Computed values

Calculations on a Zn atom (bonded to 4 O; 3.37 Å from the defect) at an O vacancy holding one H (charge +1; as H on metal; the missing O was bonded to 2 Ga and 1 Zn; nearest metals Ga at 1.7 Å, Ga at 1.8 Å, Zn at 3.4 Å, Ga at 3.9 Å and In at 3.9 Å) in low-density a-InGaZnO4 model with ρ = 5.24 g·cm⁻³ with LAK on r2SCAN geometries (remark: such values missed their lab check; a learned potential made the glass) yield a ⁶⁷Zn NQCC (C_Q) of 22.9 MHz. With HSE06 on r2SCAN geometries, we obtain for a Zn atom (bonded to 4 O; 3.60 Å from the defect) at an O vacancy holding one H (charge +1; as H on metal; the missing O was bonded to 2 In and 2 Zn; nearest metals In at 1.9 Å, Zn at 2.5 Å, In at 2.6 Å, Zn at 3.0 Å and Zn at 3.4 Å) in amorphous In-Ga-Zn-O (In:Ga:Zn = 1:1:2) (remark: such values missed their lab check; a learned potential made the glass) a ⁶⁷Zn NQCC (C_Q) of 20.3 MHz. Calculations on a Zn atom (bonded to 5 O; 3.69 Å from the defect) at an O vacancy (charge 0; the missing O was bonded to 2 In and 2 Zn; nearest metals In at 1.4 Å, Zn at 2.1 Å, In at 2.7 Å, Zn at 3.2 Å and Zn at 3.3 Å) in amorphous In-Zn-O with In:Zn = 1:3 with LAK on r2SCAN geometries (remark: such values missed their lab check; a learned potential made the glass; includes a lasting rearrangement of the glass) yield a ⁶⁷Zn NQCC (C_Q) of -18.8 MHz. With LAK on r2SCAN geometries, we obtain for a Zn atom (bonded to 4 O; 3.97 Å from the defect) at interstitial H (charge +1; as a hydroxyl; nearest metals Zn at 2.3 Å, Zn at 2.5 Å, Zn at 2.5 Å, In at 2.6 Å and Ga at 2.7 Å) in amorphous In-Ga-Zn-O (In:Ga:Zn = 1:1:4) (remark: such values missed their lab check; a learned potential made the glass; the sign means little, as η is near 1) a ⁶⁷Zn NQCC (C_Q) of -14.9 MHz.